{"formula": "ordered Mg₀.₅Zn₀.₅O", "sg": "No. 141", "case": "(001) in-plane biaxial strain of -1.5%", "xc": "HSE06", "calculated bandgap [eV]": 3.6, "lab value": "Mg0.5Zn0.5O (alloy): band gap 4.5 eV (film, metastable solid solution)"}